Calculated properties

MoB4 (space group Immm); PBEsol; calculated band gap 0.00 eV
Ta3Mn3Al2 (space group R3m); PET-OMat-S (machine-learned potential); energy of formation -0.14 eV/atom